Simulation summary

Ca5Cl2Br8 [P4/n] was studied in PBE, where its directionally averaged hole effective mass (harmonic mean) equals 2.617 m0.
Within GLLB-SC, tetragonal CuGaI4 [I-4] (+2.25% biaxial strain in the (001) plane, other dimensions held) is found to have a directionally averaged hole effective mass (harmonic mean) of 0.726 m0.
orthorhombic Si2GeO6 [C222] was studied in MACE-MPA-0 (machine-learned potential), where its formation energy equals -2.55 eV/atom.
Within PBE+U, LiGd3GeS7 [P63] is found to have a largest single-site spin moment (m_max) of 6.860 μB.
Within r²SCAN, hexagonal MoB2 (molybdenum diboride) [P63/mmc] is found to have a θ_D^el of 906.4 K. Experimentally, MoB2 (phase not stated) has a Debye temperature of 534 K (calorimetric, low temperature, acoustic modes only convention, low-temperature heat capacity).
Within PBE0, rhombohedral Ga5PAs4 [R3m] is found to have a calculated band gap of 2.12 eV. As measured, GaP0.2As0.8 (alloy, F-43m) has a band gap of 1.65 eV (300 K, direct, electroreflectance).
Within r²SCAN, a two-dimensional crystal of HfSnSSe3 (+1.5% biaxial strain in its plane) is found to have an EA of 6.14 eV.
Within PBE+D3(BJ), monoclinic Ga3TeSe2 [Cm] (-3.6% biaxial strain in the (001) plane) is found to have an electron band mass of 0.25 m0.